Computed values

crystal & space group & system & theory & result \\
\hline
Ca2N & R-3m & - & r²SCAN & electronic density of states near the Fermi level (within about 0.2 eV) 0.265 states/eV per atom; average electron speed at the Fermi level 5.210 10⁵ m/s \\
Ta$_2$W$_2$MoN$_5$ & C2 & 4 GPa & GGA-PBEsol & longest center-to-vertex distance in the N coordination polyhedron 2.211 Å; relative volume change -1.017 % \\
TiVSi$_4$ & Amm2 & - & WC & electronic density of states near the Fermi level (within about 0.2 eV) 0.490 states/eV per atom \\
TiC & P6$_3$mc & - & GGA-PBE & DOS(E$_F$) 0.135 states/eV per atom \\